Calculated properties

compound	symmetry	system	theory	remark	result
CsRbLi2Br4	Imm2	+3.6% shear strain between [100] and [010]	DD-PBE0	-	computed band gap 6.93 eV
Fe4Co3Ni	Pmmm	-	PET-OMat-S (machine-learned potential)	without LO-TO splitting	highest phonon wavenumber at q = 0 (without LO–TO splitting) 286 1/cm
rhombohedral Hf<sub>2</sub>VNi<sub>3</sub>	R-3m, no. 166	-	r2SCAN+rVV10	-	density of states N(E) averaged over approximately E<sub>F</sub> ± 0.2 eV 1.063 states/eV per atom
orthorhombic NbTa<sub>2</sub>Ge<sub>2</sub>Si<sub>4</sub>	Fmm2, no. 42	-	GGA-PBEsol	-	lowest zone-center optical phonon frequency (negative if imaginary) 97.11 1/cm